First-principles data

the study of a defect (r²SCAN, along one configuration coordinate) gives substitutional osmium on the vanadium site in O₁₆P₃VZn₆ (space group P1) a width of the defect's emission band at half its height, at 300 K of 0.75 eV and a defect's Huang-Rhys factor of 41.8. the study of a defect (r²SCAN, along one configuration coordinate) gives Co on Si's site in 24R-SiC (space group R3m) a width of the defect's emission band at half its height, at 300 K of 0.38 eV and a defect's Huang-Rhys factor of 3.3. the study of a defect (r²SCAN, along one configuration coordinate) predicts that substitutional scandium on the zirconium site in O₂₄Pb₈Ti₃Zr₅ (space group Pm) has a width of the defect's emission band at half its height, at 300 K of 0.58 eV and a defect's Huang-Rhys factor of 18.0.